* orthorhombic ScSn in Cmcm: HSEsol lowest optical phonon at the zone centre (negative if imaginary) 73.81 cm⁻¹
* 3R-NbSe2 in R3m: GFN1-xTB (tight binding) (remark: doubtful: it relaxed to a cell whose proportions differ from the given one's by over 8%) lowest optical phonon at the zone centre (negative if imaginary) 93.80 cm⁻¹
* trigonal Al₆P₂AsSb₃ in P3m1, using the Ga₆P₂AsSb₃ cell parameters: SevenNet-l3i5 (machine-learned potential) lowest optical phonon at the zone centre (negative if imaginary) 35.28 cm⁻¹
* monoclinic CuC₄N₂H₄Cl₂ in C2/m, under an applied pressure of 6 GPa: MACE-MPA-0+D3(BJ) (machine-learned potential) lowest optical phonon at the zone centre (negative if imaginary) 119.4 cm⁻¹
* rhombohedral Al₇P₂As₃Sb₂ in R3m, biaxially strained by -1.5% in the (10-10) plane: DFT (PBEsol) lowest optical phonon at the zone centre (negative if imaginary) 32.89 cm⁻¹
* cubic CuGaC₄N₄ in P-43m, +1.5% [111] uniaxial strain: DFT (r2SCAN) lowest optical phonon at the zone centre (negative if imaginary) 62.03 cm⁻¹, mean electronic relative permittivity 2.783, long-wavelength refractive index (mean over directions) 1.668, birefringence (extraordinary less ordinary index) 0.016
* tetragonal MoNiGa in I4mm, using the TaNiGa cell parameters: hybrid DFT (HSE06) lowest optical phonon at the zone centre (negative if imaginary) 140.8 cm⁻¹
* CsRbY2O4 in P-6m2: DFT (PBEsol) lowest optical phonon at the zone centre (negative if imaginary) 48.04 cm⁻¹, mean electronic relative permittivity 4.004, long-wavelength refractive index (mean over directions) 2.001, birefringence (extraordinary less ordinary index) -0.074
* MgMoN2 in P63/mmc, +6.75% shear strain between [0001] and [11-20]: r2SCAN+D3(BJ) lowest optical phonon at the zone centre (negative if imaginary) 118.9 cm⁻¹, mean electronic relative permittivity 11.17, long-wavelength refractive index (mean over directions) 3.342
* monoclinic In₂SnBi₂ in C2/m, biaxially strained by -1% in the (100) plane: DFT (r2SCAN) lowest optical phonon at the zone centre (negative if imaginary) 15.63 cm⁻¹
* trigonal Hf₂ZrSe₄Te₂ in P3m1: r2SCAN+D3(BJ) lowest optical phonon at the zone centre (negative if imaginary) 17.29 cm⁻¹
* rhombohedral Na₂SrGeBr₆ in R3, using the Na₂SrSnBr₆ cell parameters: hybrid DFT (HSE06) lowest optical phonon at the zone centre (negative if imaginary) 43.46 cm⁻¹
* rhombohedral Ga₇P₂Bi₂Sb₃ in R3m: DFT (r2SCAN) lowest optical phonon at the zone centre (negative if imaginary) 25.43 cm⁻¹
* orthorhombic InBNAs in Amm2: rev-vdW-DF2 lowest optical phonon at the zone centre (negative if imaginary) 120.7 cm⁻¹
* orthorhombic Hf₂TiN in Cmmm: MACE-MPA-0 (machine-learned potential) lowest optical phonon at the zone centre (negative if imaginary) 77.65 cm⁻¹
* CdSn3O4 in Pmm2: rVV10 lowest optical phonon at the zone centre (negative if imaginary) 65.97 cm⁻¹
* MgCdZn3S5 in R3m, +2% biaxial strain in the (0001) plane, other dimensions held: DFT (PBEsol) lowest optical phonon at the zone centre (negative if imaginary) 36.13 cm⁻¹, mean electronic relative permittivity 5.730, long-wavelength refractive index (mean over directions) 2.394, birefringence (extraordinary less ordinary index) -0.036
* PdPt3Se4 in C2/m: DFT (PBEsol) lowest optical phonon at the zone centre (negative if imaginary) 16.50 cm⁻¹
* RbAlSi in P63/mmc, on the lattice of KAlSi: DFT (r2SCAN) lowest optical phonon at the zone centre (negative if imaginary) 64.48 cm⁻¹
* Rb2ZrCl4Br2 in I4/m: DFT (PBEsol) lowest optical phonon at the zone centre (negative if imaginary) 32.43 cm⁻¹, mean electronic relative permittivity 3.175, long-wavelength refractive index (mean over directions) 1.782, birefringence (extraordinary less ordinary index) 0.052
* triclinic CaZrPbO₅ in P-1, +2.4% [100] uniaxial strain: DFT (r2SCAN) lowest optical phonon at the zone centre (negative if imaginary) 55.96 cm⁻¹, mean electronic relative permittivity 4.775, long-wavelength refractive index (mean over directions) 2.185
* orthorhombic Ba₂Zn₄Al₂SiGe in Amm2, -0.75% [001] uniaxial strain: DFT (PBEsol) lowest optical phonon at the zone centre (negative if imaginary) 52.13 cm⁻¹
* trigonal Hf₃S₃Se₂Te in P3m1, biaxially strained by +2.25% in the (0001) plane, cell otherwise fixed: r2SCAN+D3(BJ) lowest optical phonon at the zone centre (negative if imaginary) 15.89 cm⁻¹
* monoclinic SnGe₅S₂Te₄ in Cm: PET-OMAD-S (machine-learned potential) lowest optical phonon at the zone centre (negative if imaginary) 42.59 cm⁻¹